Calculated properties

Task: estimate the PET-MAD-S 1.6 (machine-learned potential) result for Al3AsP2 (Imm2).
Answer: Debye temperature (elastic) 475.6 K

Q: What does PBEsol give for N2Ta3 (R-3c)?
A: The room-temperature resistivity is 40.0 μΩ·cm.